DFT results

With DFT (r2SCAN), we obtain for GeIr₆ (space group P6₃/mmc, #194) a theoretical density of 20.39 g cm⁻³, an energy relative to the most stable decomposition products of 191 meV atom⁻¹, an E_coh of 6.57 eV/atom and a DOS(E_F) of 0.91 per eV per atom.
Calculations on Ni₃RuSb₃ (space group Cmcm, #63) with r²SCAN+rVV10 yield a theoretical density of 9.28 g cm⁻³, an energy relative to the most stable decomposition products of 43 meV atom⁻¹, an E_coh of 4.45 eV/atom and a DOS(E_F) of 0.52 per eV per atom.
Calculations on Gd₂IrO₅ (space group C2/m, #12) with DFT (r2SCAN) yield a theoretical density of 8.77 g cm⁻³, an energy relative to the most stable decomposition products of 35 meV atom⁻¹, an E_coh of 6.34 eV/atom and a DOS(E_F) of 0.07 per eV per atom.
With r²SCAN+U, we obtain for CuFeO3 (space group R-3) a theoretical density of 5.69 g cm⁻³ and an energy relative to the most stable decomposition products of 79 meV atom⁻¹.
Calculations on Nb2S5 (space group P21/m) with DFT (r2SCAN) yield a theoretical density of 4.03 g cm⁻³, an energy relative to the most stable decomposition products of 13 meV atom⁻¹, an E_coh of 5.00 eV/atom and a DOS(E_F) of 0.23 per eV per atom.
Calculations on GaO (space group Pbca) (no spin) with r²SCAN+U yield a theoretical density of 4.97 g cm⁻³.
With DFT (r2SCAN), we obtain for C₂Ni₂Sr (space group C2, #5) a theoretical density of 5.36 g cm⁻³, an energy relative to the most stable decomposition products of 41 meV atom⁻¹, an E_coh of 5.37 eV/atom and a DOS(E_F) of 0.32 per eV per atom.
With DFT (r2SCAN), we obtain for Mn2Fe5GaN8 (space group I4/mmm) a theoretical density of 6.29 g cm⁻³, an energy relative to the most stable decomposition products of 222 meV atom⁻¹, an E_coh of 4.53 eV/atom and a DOS(E_F) of 0.21 per eV per atom.
Calculations on FeMgNiSe₄Sn (space group Pmmn, #59) with r²SCAN+rVV10 yield a theoretical density of 5.49 g cm⁻³, an energy relative to the most stable decomposition products of 66 meV atom⁻¹, an E_coh of 3.85 eV/atom and a DOS(E_F) of 0.55 per eV per atom.
Calculations on Au₂SiTe₅W (space group P-1, #2) with r²SCAN+rVV10 yield a theoretical density of 8.37 g cm⁻³, an energy relative to the most stable decomposition products of 82 meV atom⁻¹, an E_coh of 3.75 eV/atom and a DOS(E_F) of 0.19 per eV per atom.
With DFT (r2SCAN), we obtain for AlCu₂Ta (space group C2/m, #12) a theoretical density of 10.12 g cm⁻³, an energy relative to the most stable decomposition products of 69 meV atom⁻¹, an E_coh of 5.01 eV/atom and a DOS(E_F) of 0.40 per eV per atom.
Calculations on HfMo₂O₆ (space group R32, #155) with DFT (r2SCAN) yield a theoretical density of 6.64 g cm⁻³, an energy relative to the most stable decomposition products of 318 meV atom⁻¹, an E_coh of 6.21 eV/atom and a DOS(E_F) of 0.21 per eV per atom.
Calculations on Ni3S4 (space group Fd-3m) with DFT (r2SCAN) yield a theoretical density of 4.84 g cm⁻³, an energy relative to the most stable decomposition products of -23 meV atom⁻¹, an E_coh of 4.17 eV/atom and a DOS(E_F) of 0.41 per eV per atom. When it is measured, the density is 4.7458 g/cm³ (300 K).
With r²SCAN+rVV10, we obtain for AgAl₂LiTe₄ (space group Pc, #7) a theoretical density of 4.71 g cm⁻³, an energy relative to the most stable decomposition products of 3 meV atom⁻¹ and an E_coh of 3.40 eV/atom.
Calculations on Co₃Ga₁₂Mn (space group Amm2, #38) with DFT (r2SCAN) yield a theoretical density of 7.11 g cm⁻³, an energy relative to the most stable decomposition products of 12 meV atom⁻¹, an E_coh of 3.39 eV/atom and a DOS(E_F) of 0.13 per eV per atom.
With r²SCAN+U, we obtain for La₂MnO₆Sr (space group P-1, #2) a theoretical density of 6.31 g cm⁻³ and an energy relative to the most stable decomposition products of 9 meV atom⁻¹.
With DFT (r2SCAN), we obtain for Ca2Y3Co5C5 (space group P42/mmc) a theoretical density of 4.96 g cm⁻³, an E_coh of 5.41 eV/atom and a DOS(E_F) of 0.486 per eV per atom.
Calculations on CsEu₂F₇ (space group C2/m, #12) with r²SCAN+rVV10 yield a theoretical density of 5.18 g cm⁻³, an energy relative to the most stable decomposition products of 40 meV atom⁻¹ and an E_coh of 5.00 eV/atom.
Calculations on BInMnO₅ (space group P-1, #2) with r²SCAN+U yield a theoretical density of 5.43 g cm⁻³ and an energy relative to the most stable decomposition products of 63 meV atom⁻¹.
Calculations on Fe₇GaPt₄ (space group Pmmm, #47) with DFT (r2SCAN) yield a theoretical density of 12.72 g cm⁻³, an energy relative to the most stable decomposition products of 50 meV atom⁻¹, an E_coh of 5.11 eV/atom and a DOS(E_F) of 0.58 per eV per atom.
Calculations on Li₈Mn₃O₁₅Sn₄ (space group Cm, #8) with r²SCAN+U yield a theoretical density of 4.91 g cm⁻³ and an energy relative to the most stable decomposition products of 28 meV atom⁻¹.
With DFT (r2SCAN), we obtain for AuTl2 (space group P4/nmm) (no spin) a theoretical density of 13.01 g cm⁻³, an E_coh of 2.52 eV/atom and a DOS(E_F) of 0.414 per eV per atom.
With DFT (r2SCAN), we obtain for MgS₄Sc₂ (space group C2/m, #12) a theoretical density of 2.81 g cm⁻³, an energy relative to the most stable decomposition products of 29 meV atom⁻¹ and an E_coh of 5.12 eV/atom.
With r²SCAN+rVV10, we obtain for Rh2OS2 (space group P21/c) a theoretical density of 6.94 g cm⁻³, an energy relative to the most stable decomposition products of 119 meV atom⁻¹ and an E_coh of 4.77 eV/atom.